Simulation summary

BaPdIn2 (space group Cmcm)
functional: DFT-HSE06
formation energy: -0.7 eV/atom

tetragonal AlInPd4Sc6 (space group I4/mmm, No. 139)
functional: DFT-PBEsol
formation energy: -0.8 eV/atom

monoclinic Au2GaO6Sc (space group P2/m, No. 10)
functional: DFT (LDA)
remark: doubtful: it includes the strain energy of another functional's geometry
formation energy: -1.7 eV/atom

B5N2P2As (space group R3m)
functional: AM05
remark: doubtful: it includes the strain energy of another functional's geometry
formation energy: -0.1 eV/atom